Computed values

| formula | case | theory | remark | result |
|---|---|---|---|---|
| gaseous Ru(CO)(PF3) | name: carbonyl(trifluorophosphine)ruthenium | ωB97X-D3(BJ) | a ground state's spin is unsure | zero-point vibrational energy (ZPVE) 0.527 eV; ω_min (harmonic) 35 cm⁻¹; highest harmonic vibrational frequency 2061 cm⁻¹ |
| gaseous Os(OH)4⁺ | doublet, cation of: tetrahydroxoosmium | ωB97X-D3(BJ) | - | zero-point vibrational energy (ZPVE) 1.562 eV |
| gaseous HfHF2⁻ | singlet, anion of: difluorohydridohafnium | ωB97X-D3(BJ) | - | zero-point vibrational energy (ZPVE) 0.194 eV |
| gaseous In(SiMe3)Cl2⁻ | doublet, anion of: dichloro(trimethylsilyl)indium | ωB97X-D3(BJ) | - | zero-point vibrational energy (ZPVE) 3.076 eV |
| gaseous Ni(EtCp)2⁻ | doublet, rearranged, anion of: bis(ethylcyclopentadienyl)nickel | ωB97X-D3(BJ) | - | zero-point vibrational energy (ZPVE) 7.583 eV |
| gaseous Re(O)Me | name: methyloxorhenium | ωB97X-D3(BJ) | - | zero-point vibrational energy (ZPVE) 1.016 eV; ω_min (harmonic) 106 cm⁻¹; highest harmonic vibrational frequency 3167 cm⁻¹ |
| gaseous Si(iPr)4⁺ | doublet, cation of: tetraisopropylsilane | ωB97X-D3(BJ) | - | zero-point vibrational energy (ZPVE) 10.280 eV |
| gaseous AlMe2(OPh) | name: dimethyl(phenoxo)aluminium | ωB97X-D3(BJ) | - | zero-point vibrational energy (ZPVE) 4.558 eV |
| gaseous GaCl2(SMe)⁺ | doublet, cation of: dichloro(methanethiolato)gallium | ωB97X-D3(BJ) | - | zero-point vibrational energy (ZPVE) 1.116 eV; ω_min (harmonic) 21 cm⁻¹; highest harmonic vibrational frequency 3199 cm⁻¹ |
| gaseous ZrF(OH)2 | name: fluorodihydroxozirconium | ωB97X-D3(BJ) | - | zero-point vibrational energy (ZPVE) 0.726 eV; ω_min (harmonic) 57 cm⁻¹; highest harmonic vibrational frequency 4012 cm⁻¹ |
| gaseous NbF5(AsH3) | name: (arsine)pentafluoroniobium | ωB97X-D3(BJ) | - | zero-point vibrational energy (ZPVE) 0.991 eV |
| gaseous SiFClI2⁺ | doublet, cation of: chlorofluorodiiodosilane | ωB97X-D3(BJ) | - | zero-point vibrational energy (ZPVE) 0.194 eV; ω_min (harmonic) 99 cm⁻¹; highest harmonic vibrational frequency 994 cm⁻¹ |